First-principles data

the gas-phase dissociative ionization e⁻ + V(OH)(OEt)3 → V(OEt)3 + OH⁺ + 2 e⁻
functional: B2GP-PLYP-D3(BJ)//ωB97X-D3(BJ)
remark: not checked against measurements
0 K thermochemical threshold energy: 17.09 eV

α-cristobalite SiO$_{2}$(101) surface with 4.9 single silanol groups per nm², band of the O-H stretch of weakly hydrogen-bonded OH bonded to Si (3 modes per cell) at the reacting site after the step O-SiMe3* + Si2Cl6 → O-Si(SiCl3)Cl2* + SiMe3Cl (earlier: SiMe3(NMe2) binds at O-H and loses NMe2 as HNMe2; SiCl3 = trichlorosilyl), 1.6 nm² cell
functional: DFT (PBEsol)
remark: the product may have lower forms
d$_{avg}$ of the bonds involved in the stretching mode: 0.978 Å

Na/B co-substituted wurtzite ZnO with cation-site fractions of 25% Na and 25% B, stress-free, one quasi-random Zn24Na12B12O48 cell
functional: r2SCAN+rVV10
average AIM (Bader) charge of Zn: 1.30 e
average AIM (Bader) charge of Na: 0.86 e
average AIM (Bader) charge of B: 2.41 e
average AIM (Bader) charge of O: -1.47 e

baddeleyite-type HfO$_{2}$, (v$_\text{O}$–S$_\text{O}$) defect complex, on the O site with 3 Hf neighbours at a mean 2.08 Å and the O site with 3 Hf neighbours at a mean 2.08 Å, net spin 1 μB at charge +1 and 0 μB at charge 0, in a metastable form at charge 0
functional: r2SCAN meta-GGA
remark: this method missed its lab check
charge-state transition level (+/0) referenced to the VBM: 3.72 eV
donor ionization energy (+/0): 0.87 eV